Formula	Space group	Case	Functional	Remark	Result
(Zn, Si)-codoped w-AlN with Zn on 16.7% and Si on 16.7% of cation sites	-	(0001) film at +2% biaxial strain, one quasi-random Al32Zn8Si8N48 cell	LDA	the same calculation in r2SCAN+rVV10 missed its lab check	thickness-extensional coupling factor squared, k_t² 8.8 %
bare Co(0001) slab	-	tricarbonyl(trimethylenemethane)ruthenium adsorbed on a full inhibitor layer of aniline (bound by aniline → C6H6N* + ½ H2; 2.0 per nm²), less one molecule per cell,, 1.47 nm² cell	transition-state theory on r²SCAN+rVV10	not checked against measurements; with estimated vibrations	Arrhenius Ea for molecular desorption at 250 °C 0.69 eV; lg(A/s⁻¹) for desorption of the undissociated molecule, T = 250 °C 18.2; log10 of the rate coefficient for molecular desorption in s⁻¹ at 150 °C 10.0; log10 of the rate coefficient for molecular desorption in s⁻¹ at 250 °C 11.6; log10 of the rate coefficient for molecular desorption in s⁻¹ at 350 °C 12.6
gallium-doped wurtzite Al0.75Sc0.25N (16.7% of cation sites)	-	(0001) film at +1% biaxial strain, one quasi-random Al28Sc12Ga8N48 cell, uniform polarization reversal through the layered hexagonal structure	HSE06 on r²SCAN+rVV10 geometries	not checked against measurements	transition-state energy for polarization switching, relative to the initial polar state 267.1 meV per formula unit
H-capped silicon (100)-(2×1) surface, one H on each atom of the dimers	-	reaction Si-H* + MoCl5 → Si-Cl* + MoHCl4 at a full inhibitor layer of butylphosphonic acid (bound by BuPO3H2 + H* → PC4H10O3* + H2; 5.1 per nm²), less one molecule per cell,, 1.18 nm² cell, gas at 10 Pa	transition-state theory on r²SCAN+rVV10	not checked against measurements; a structure isn't fully relaxed; from a constrained structure, not a true saddle; with estimated vibrations	log10 of the first-order pre-exponential factor for reaction of the adsorbed species in s⁻¹ at 400 °C 12.4; log10[k(400 °C)/s⁻¹] for the adsorbed precursor state reacting -2.7
V lattice-matched in-plane to an Re(0001) substrate	-	-	PBEsol	the same calculation in r2SCAN+rVV10 missed its lab check on wetting; the program warned about an electronic state	adsorption energy per atom of the first monolayer, free-atom reference (positive = exothermic) 5.90 eV
methylated amorphous SiO2 with 2.8 × 10¹⁴ Si-CH3/cm² and 1.4 × 10¹⁴ OH/cm² (SiOCH model)	-	diethyl sulfide adsorbed, 1.45 nm² cell	transition-state theory on ωB97M-V//r²SCAN+rVV10	not checked against measurements; one patch of a glass that a learned potential made; the slab may have a lower form	Arrhenius Ea for molecular desorption at 250 °C 0.63 eV; log10 of the rate coefficient for molecular desorption in s⁻¹ at 150 °C 8.9; log10 of the rate coefficient for molecular desorption in s⁻¹ at 250 °C 10.4; log10 of the rate coefficient for molecular desorption in s⁻¹ at 350 °C 11.3; log10 of the rate coefficient for molecular desorption in s⁻¹ at 450 °C 12.0
bare Mo(110)	-	C atom (bonded to H, 2 C and Hf; C-C 1.42 to 1.47 Å, C-Hf 2.47 Å) of intact adsorbed HfCp2Me2, coverage 0.89 per nm²	PBEsol ΔSCF on r²SCAN+rVV10 geometries	not checked against measurements; partly dissociated, with a bond stretched by over 18%; at best metastable, as a reacted form is lower	core-level C 1s binding-energy shift (relative to C bonded to H, 2 C and Hf in gaseous HfCp2Me2, after adding the adsorbate-free surface's work function) -1.30 eV
a-In–Ga–Zn–O with cation ratio In:Ga:Zn = 1:3:2	-	Ga atom (bonded to 5 O at 1.87 to 2.09 Å), defect-free, quenched sample 4	r2SCAN	such values missed their lab check; a learned potential made the glass	⁷¹Ga NMR quadrupolar coupling parameter C_Q -12.9 MHz; η (EFG) 0.37
substitutional Cl at the O site in amorphous In2O3	-	at an O site originally bonded to In at 2.04 Å, In at 2.05 Å, In at 2.10 Å, Fermi level at the conduction band minimum, against ½Cl2 and ½O2	HISS	a learned potential made the glass; not checked against measurements; one site in one model; may include the glass's own relaxation; includes a lasting rearrangement of the glass	ΔEf (charge +1) 1.58 eV
4H-silicon carbide	-	C self-interstitial (C_i), in its lowest form at each charge	HSE06	the spin is unsure; not checked against measurements	ε(+1/0) − Ev 1.51 eV; shift per unit pressure of the (+1/0) defect level measured from the valence band edge, ET − EV 8 meV/GPa; pressure derivative of the (+1/0) level depth below the conduction-band minimum -6 meV/GPa
amorphous Ta2O5 with OH (rearranged, 1.6 HF adsorbed per nm²)	-	1.27 nm² cell	r²SCAN+rVV10	from a provisional projection; one patch of a glass that a learned potential made	mean F-Ta ICOHP for added F bonded to 1 Ta -6.35 eV; mean fluorine–tantalum bond order (ICOBI) for added fluorine bound to 1 Ta 0.72
amorphous In-Ga-Zn oxide (In:Ga:Zn = 5:1:3)	-	O atom (neighbours Zn at 1.96 Å (which has 4 O), Zn at 1.98 Å (4 O), In at 2.16 Å (5 O), In at 2.28 Å (6 O)), defect-free, quenched sample 3, 1 eV broadening, energy scale calibrated to ZnO's measured peak	r²SCAN with half a core hole	such values missed their lab check; a learned potential made the glass	O K-edge onset energy (σ = 0.25 Mb) 531.84 eV; normalized first moment of the O K-edge XAS spectrum over 528–548 eV 538.47 eV; location of the 1st of 2 maxima in the O K-edge absorption cross-section 533.8 eV; energy of the 2nd of 2 peaks in the O K-edge XANES 537.2 eV
tantalum carbide (TaC)	Fm-3m	W substitutional on Ta (WTa), rich limits set by the pure elements or spontaneous vacancies, ignoring other compounds	r2SCAN	not checked against measurements	solution energy of W under Ta-rich conditions, relative to bulk W 1.09 eV; solution energy of W under C-rich conditions, relative to bulk W 0.46 eV
tetragonal (P42/nmc) ZrO2 with Ga on 12.5% of the cation sites and F on 6.25% of the anion sites	-	stress-free, one quasi-random Zr28Ga4O60F4 cell	HSE06 on r²SCAN+rVV10 geometries	not checked against measurements	theoretical VBM–CBM gap (counting any defect levels) 5.71 eV
trimolybdenum silicide (Mo3Si)	Pm-3n	C at an interstitial site (C_i)	r2SCAN	-	point-defect relaxation volume from a 216-site supercell calculation 10.0 Å³; distance from the point-defect atom to the closest silicon atom 1.74 Å; Bader net charge of the carbon atom forming the defect -1.96 e
amorphous In-Ga-Zn oxide (In:Ga:Zn = 4:2:3)	-	O atom (bonded to 1 In, 1 Ga and 1 Zn at 1.89 to 2.08 Å), defect-free, quenched sample 1	LAK on r²SCAN geometries	such values missed their lab check; a learned potential made the glass	¹⁷O C_Q -1.99 MHz
H at an interstitial site in amorphous In-Ga-Zn oxide (In:Ga:Zn = 2:2:1 at. ratio)	-	charge -1, with H bonded to Zn at 1.68 Å, Ga at 1.69 Å, and 2.56 Å from the nearest O	r2SCAN	a learned potential made the glass; this method's wavenumbers just missed their lab check	highest harmonic wavenumber of H 1588 cm^-1; Bader charge of H -0.43 e
In(HO2)2(H2O)5+ + HO2- = In(HO2)3(H2O)3 + 2 H2O (in aqueous solution)	-	ligand, in any protonation state: peroxide	ωB97M-V/C-PCM//B3LYP-D4 with no outer waters	the same calculation in ωB97M-V/SMD missed its lab check	log10 K_assoc at T = 25 °C 21.2
anatase cell of 8 TiO2 units with 1 Y and 1 V occupying Ti positions	-	lowest arrangement found, stress-free, space group Cm, the ideal anatase cell's axes a ≤ b	PBEsol	not checked against measurements; functionals give different space groups	cell length a 3.688 Å; b 3.823 Å; cell parameter along the c axis 10.252 Å; V_cell/Z 36.14 Å³
zinc-blende AlAs	F-43m	O on As's site next to Si on Al's site, charge +1, C3v symmetry, local vibrational mode: the 2nd highest of 5, mostly of atoms other than the defect's O and Si	PBEsol at r²SCAN's lattice	may lie within the host's longitudinal optical band	ω_harm (64-site cell, 1 k-point) 402 cm^-1
gas-phase reaction Mn(C5Me5)2 → Mn(C5Me5) + C5Me5	-	-	a collision-limit estimate on r²SCAN-D4//PBE0-D3(BJ)	not checked against measurements; the functionals disagree widely	maximum possible log10 k∞ at 200 °C, k∞ in s⁻¹ -11.3; maximum possible log10 k∞ at 300 °C, k∞ in s⁻¹ -5.4; maximum possible log10 k∞ at 400 °C, k∞ in s⁻¹ -1.3
nitrogen incorporated in place of oxygen in an amorphous In-Zn-O network (In-to-Zn ratio of 5 to 1)	-	at an O site originally bonded to In at 2.04 Å, In at 2.07 Å, In at 2.11 Å, Fermi level at the conduction band minimum, against ½N2 and ½O2	r2SCAN	a learned potential made the glass; not checked against measurements, and a related check on crystals missed; one site in one model	ΔEf (charge +1) 4.60 eV; ΔEf (charge -1) 5.01 eV
gas-phase reaction BH2N(C(CH3)(NCH3))(CH3) → CH3NC(CH3)NCH2 + BH3	-	-	r²SCAN+rVV10//PBE0-D3(BJ)	the same calculation in ωB97M-V missed its lab check on main-group barriers; the saddle lies below the separated products	activation enthalpy at 298 K (one step) 128.5 kJ/mol
am-HfO2 with a surface OH concentration of 6.7 per nm²	-	surface Hf atom (bonded to 6 O, and to N of the adsorbate; 3.2 Å below the adsorbate-free surface's top heavy atom) beside intact adsorbed NMe3, coverage 0.84 per nm²	r²SCAN ΔSCF on r²SCAN+rVV10 geometries	its lab check passed, but had no case like this; one small patch, and a learned potential made the glass; its calibration, in a metal, may not carry over; less sure for a transition metal in a compound	Hf 4f7/2 binding energy (referenced to the vacuum level of the adsorbate-free surface, calibrated to one measured line) 20.78 eV
NH2NH* → NH2* + NH* on W(110)	-	-	RPBE//rev-vdW-DF2	-	activation energy (Ea) relative to the adsorbed reactant state 0.38 eV
[Au(NH3)(OH)(H2O)2]²⁺ complex in water	-	square planar, singlet	ωB97M-V/SMD//B3LYP-D4 with no outer waters	-	ε_HOMO -11.526 eV; LUMO eigenvalue (state may have diffuse character) -1.707 eV; ΔG_solv (implicit solvent) -1008.4 kJ/mol; electric dipole moment with respect to the center of mass 8.50 D
gas-phase dissociative ionization e⁻ + ReO(OMe) → ReO⁺ + OCH3 + 2 e⁻	-	-	CCSD(T)//ωB97X-D3(BJ)	not checked against measurements; some of this molecule's thresholds have a large triples correction; a ground state's spin is unsure	thermodynamic threshold energy at 0 K 13.09 eV
H at an interstitial site in amorphous In-Ga-Zn oxide (In:Ga:Zn = 2:1:1 at. ratio)	-	mean over sites	HSE06 + transition-state theory with r²SCAN prefactors	a learned potential made the glass; not checked against measurements; in r2SCAN it would probably ionise first at some sites	log10(k/s⁻¹) of the lowest-barrier metal-to-metal H hop at 100 °C, q = -1 2.4; log10(k/s⁻¹) of the lowest-barrier metal-to-metal H hop at 250 °C, q = -1 5.5; log10(k/s⁻¹) of the lowest-barrier metal-to-metal H hop at 400 °C, q = -1 7.2
gas-phase reaction FeCp2 + H2O → FeCp(OH) + CpH	-	-	r²SCAN-D4//PBE0-D3(BJ)	not checked against measurements; the products need a change of spin; the barrier from the reactants' complex may be much higher	enthalpy of activation at 298 K (one step, relative to separated reactants) 177.9 kJ/mol
O vacancy near the amorphous HfO2/amorphous InGaZn4O7 interface	-	2.9 Å into the amorphous InGaZn4O7 from interface 2, total charge 0, reaction: the O vacancy + H2 → 2 H on its cations	RPBE + transition-state theory with a kT/h prefactor	one path at one site in one model; not checked against measurements	log10 of the backward rate constant in s⁻¹, including ZPE correction, at 125 °C -1.2; log10 of the backward rate constant in s⁻¹, including ZPE correction, at 400 °C 4.8
Y,Ta co-doped antipolar orthorhombic Pbca ZrO2 with 12.5% Y and 12.5% Ta on the cation sites	-	stress-free, one quasi-random Zr24Y4Ta4O64 cell	r²SCAN+rVV10	-	volume per cation 33.84 Å³
the 180° domain wall on (100) in tetragonal PbTiO3	-	-	r²SCAN+rVV10	this method missed its lab check	wall thickness 2ξ for a tanh profile 2.8 Å